First-principles data

Formula; Symmetry; System; Method; Remark; Result; experimental value
CdMg2ZnS3Se; Cm; -; DFT-r2SCAN; -; E_f -1.2 eV per atom; -
In4GaAs5; Cm; neutral As vacancy (next to 1 Ga and 3 In), 30-atom cell, from the pure elements; DFT-PBE; -; formation enthalpy 2.5 eV; -
TiSiN2O; Cc; (010) facet, 8.7-Å-thick slab; DFT-PBEsol; -; "average nearest-neighbor distance 1.694 angstrom; slab thickness between the outermost nuclei 8.340 angstrom; minimum atomic pair distance r_min 1.614 angstrom"; -
LiTiO2; I41/amd; (100) surface, 4.1 Å film; DFT-r2SCAN; -; theoretical Eg 0.0 eV; -
CrMnP2S6; C2; -; DFT (LDA); -; net magnetization 0.7 μB/atom; -
LuLaO3; P3m1; -; MACE-MPA-0 (machine-learned potential); -; E_f -3.6 eV per atom; -
TiSi2; -; slab model of the (001) surface, ~8 Å thick, outermost Ti replaced by Zr; DFT-PBE; -; density of states within about 0.2 eV of the Fermi energy 0.562 states/eV per atom; -
Mo3KS3; P63/m; (0001) facet, 10.9-Å-thick slab; DFT (LDA); -; "average nearest-neighbor distance 2.524 angstrom; slab thickness between the outermost nuclei 8.702 angstrom; minimum atomic pair distance r_min 2.402 angstrom"; -
CuCoSi2; Pmc21; -; MACE-MPA-0 (machine-learned potential); "doubtful: it relaxed to a cell whose proportions differ from the given one's by over 8%; without LO-TO splitting"; highest-frequency Γ mode without LO–TO splitting 343 cm⁻¹; -
WZ InAs; -; (10-10) facet, 3.7-Å-thick slab; DFT-PBEsol; -; surface energy σ 0.4 J m⁻²; InAs (F-43m): surface energy 0.43 J/m² (single crystal, (110) face, indentation)
WCrTa2N4; Pm; -; DFT-PBEsol; -; cell volume per atom 10 A^3/atom; -
Si3CGe2; Cm; point defect As_{Ge} (site 4 of 4), 8.33% As doping; DFT-r2SCAN; -; density of states within about 0.4 eV of the Fermi energy 0.101 states/eV per atom; -
ScYSi2O7; C2; point defect Vac_{Si}^×, supercell of 33 atoms; DFT-PBEsol; -; "total spin magnetic moment of the cell 2 μB; largest local spin magnetic moment μ_spin 0.388 μB"; -
orthorhombic PbF2; -; (001) facet, 15.3-Å-thick slab; DFT-r2SCAN; -; ionization potential (IP) 6.5 eV; -
MnP-type PdSi; Pnma; (100) surface, 5.6 Å film; PW91; -; density of states within about 0.2 eV of the Fermi energy 0.493 states/eV per atom; -
Na2TeO3; Pma2; (100) facet, 21.2-Å-thick slab; PBE+D4; -; ionization potential (IP) 4.1 eV; -